Calculated properties

HSE predicts that an interstitial Co atom in germanium (at the measured lattice, charge +1, spin 1, about Td symmetry, nucleus: Ge with 4 Ge at 2.45 to 2.49 Å and 1 Co at 2.85 Å, 2.85 Å from the atom with the most spin, mean of 6 alike) (remark: the isotropic part lacks core polarization) has a ⁷³Ge Fermi contact hyperfine interaction of -4.92 MHz and a uniaxial part (A∥ − A_iso)/2 of the Ge-73 hyperfine tensor of 0.11 MHz.